Simulation summary

Lu5MgHf2N8 in #12 | OFR2 | mean atomic volume: 12.3 Å³ per atom
Bi12AuTa3O28 in #1 | HSE06 hybrid DFT | mean atomic volume: 15.1 Å³ per atom